Calculated properties

Task: estimate the PET-MAD, on structures that it relaxed and DFT didn't result for the (0001) surface plane of Sn3Zr2Y3 (space group #193) (remark: on (0001), C next to Zr, H to Y and Zr).
Answer: dissociative adsorption energy of CH4 with fragments on neighboring sites, relaxed and evaluated with a machine-learned potential -0.77 eV

Task: estimate the PET-MAD, on structures that it relaxed and DFT didn't result for the (21-30) surface plane of wurtzite InP (remark: on (21−30), nearest to In and P).
Answer: dissociative adsorption energy of CH4 with fragments on neighboring sites, relaxed and evaluated with a machine-learned potential 1.11 eV

Q: What does PET-MAD, on structures that it relaxed and DFT didn't give for the (131) surface plane of NiLaGe2 (space group #63) (remark: on (131), nearest to Ni)?
A: The dissociative adsorption energy of CH4 with fragments on neighboring sites, relaxed and evaluated with a machine-learned potential is 0.01 eV.